When mobile electrons in orthorhombic Na2AgAs in Cmcm is calculated with HSE06 + SOC, the (S²σ/τ)_max at T = 300 K subject to abs(S) ≥ 100 μV/K is 7.2 ×10¹⁰ W/(m K² s).
When holes in LiAgV2O4F4 in P2/c is calculated with r2SCAN + SOC (remark: The holes are so heavy that they may hop rather than move in bands, which the calculation assumes), the maximum PF/τ at 300 K is 3.5 ×10¹⁰ W/(m K² s), the maximum PF/τ at 600 K is 4.6 ×10¹⁰ W/(m K² s) and the maximum PF/τ at 900 K is 5.2 ×10¹⁰ W/(m K² s).